Simulation summary

R-3c Al2O3(0001) on P-1 In4Sn3O12(001); r²SCAN+rVV10 with HSE06 band edges; ΔE_v (film relative to the substrate): 1.63 eV; ΔE_c (film relative to the substrate): 7.05 eV
Au (111) (Fm-3m)/Ta2Ni (110) (I4/mcm) stack; r²SCAN+rVV10; work per unit area to separate the interface into two free surfaces: 4.15 J/m²; minimum interfacial distance: 2.72 Å; ΔΦ (film relative to the substrate): 1.35 eV
C2/m Nb2Se(100) on P212121 Ag2GeO3(001); r²SCAN+rVV10 with HSE06 band edges (remark: this method failed a lab check: a barrier's change between two metals on one substrate); electron Schottky barrier: -0.136 eV; hole Schottky barrier: 1.37 eV
ZrW2 (111) (Fd-3m)/MnPS3 (001) (C2/m) stack; r²SCAN+rVV10; minimum interfacial distance: 2.35 Å; dipole-induced potential shift at the interface: -1.36 eV
Ag2BaGeS4 (100) (I-42m) on a GaAs (111)A (F-43m) substrate, fit 2; r²SCAN+rVV10 with HSE06 band edges; ΔE_v (film relative to the substrate): 0.145 eV; ΔE_c (film relative to the substrate): 0.465 eV
CuGaTe2 (110) (I-42d)/SiO2 (01-11) (P3221) stack; r²SCAN+rVV10; work per unit area to separate the interface into two free surfaces: 0.146 J/m²; minimum interfacial distance: 1.82 Å; dipole-induced potential shift at the interface: -0.685 eV
NiB (010) (Cmcm)/ZrSi2 (010) (Cmcm) stack; r²SCAN+rVV10; work per unit area to separate the interface into two free surfaces: 2.94 J/m²; minimum interfacial distance: 2.36 Å; ΔΦ (film relative to the substrate): 1.24 eV
La2O3 (0001) (P-3m1) on a Ba2HfS4 (001) (I4/mmm) substrate; r²SCAN+rVV10 with HSE06 band edges; ΔE_v (film relative to the substrate): -1.11 eV; ΔE_c (film relative to the substrate): 2.54 eV